Computed values

titanium tantalum rhenium nitride TiTa5Re10N24 (C2)
functional: r2SCAN meta-GGA
volumetric mass density: 11.88 g/cm³
cohesive energy: 6.41 eV per atom
density of states at the Fermi level: 0.214 per eV per atom

Ba6Mn5V2O42P11 (P1)
functional: r2SCAN+U
volumetric mass density: 4.20 g/cm³
signed distance to the hull of all other phases (positive above): 18 meV/atom